First-principles data

## ordered In0.5Al0.5P (No. 115), Na_i center
r²SCAN results
sodium Bader net charge at a total defect charge of +1: 0.79 e

## ordered Mg0.25Zn0.75Se (No. 215), Na_Zn center, an ordered alloy
r²SCAN results
sodium Bader net charge at a total defect charge of -1: 0.82 e